DFT (PBEsol) gives CoPd [P4/mmm] (+1% biaxial strain in the (001) plane) a length of lattice vector a of 2.655 Å, a lattice constant c of 3.648 Å, a crystal density of 10.68 g/cm^3, a mean NN distance of 2.618 Å, a d<sub>min</sub>(Pd–first shell) of 2.618 Å and a longest Pd–neighbour distance in the first coordination sphere of 2.655 Å.
Measurements on CaH2O2 (P-3m1) find a = 3.586, c = 4.88 Å (Cd(OH)2 type, 133 K, neutron diffraction) and a density of 2.2 g/cm³ (relative density). PBE+D3(BJ) gives portlandite (CaH<sub>2</sub>O<sub>2</sub>) a length of lattice vector a of 3.588 Å, a lattice constant c of 4.756 Å, a crystal density of 2.320 g/cm^3 and a mean NN distance of 1.252 Å.